DFT results

La4N2Te2Se [C2/m] by r2SCAN+rVV10 => zz component of the Se electric-field-gradient tensor in its principal axis system -5.12 ×10²¹ V/m², ηQ(Se) 0.75
intermetallic Co2Ni3Ir [Cmmm] by DFT-r2SCAN => B0 233 GPa